DFT results

optB86b-vdW run on CuBi in P63/m finished: energy of formation = 0.14 eV per atom
r2SCAN+rVV10 run on Mg2NiP2 (magnesium nickel phosphide) in P-3m1, #164 finished: energy of formation = -0.58 eV per atom
r2SCAN+rVV10 run on CSe2 in C2/m, no spin finished: energy of formation = 0.51 eV per atom
r2SCAN run on Ta7C in C2/m finished: energy of formation = -0.19 eV per atom
r2SCAN+rVV10 run on MgScCl4 (magnesium scandium chloride) in P2/m, #10 finished: energy of formation = -2.22 eV per atom
r2SCAN+U run on NiCr2ZrO6 (nickel chromium zirconium oxide) in Pca2_1, #29 finished: energy of formation = -2.53 eV per atom
r2SCAN run on CeScCdH7 (cerium scandium cadmium hydride) in C2/m, #12 finished: energy of formation = -0.42 eV per atom
r2SCAN run on I-WCu2S4 in I-42m, #121 finished: energy of formation = -0.55 eV per atom
r2SCAN+U run on TiV2O4 (titanium vanadium oxide) in Fd-3m, #227 finished: energy of formation = -2.69 eV per atom
r2SCAN run on LiPt2H6 (lithium platinum hydride) in Fm-3m, #225 finished: energy of formation = -0.23 eV per atom
r2SCAN+U run on Ni2FeF7 (nickel iron fluoride) in C2/c, #15 finished: energy of formation = -2.41 eV per atom
r2SCAN+rVV10 run on Sn2AlSe5F in C2/m, #12 finished: energy of formation = -1.00 eV per atom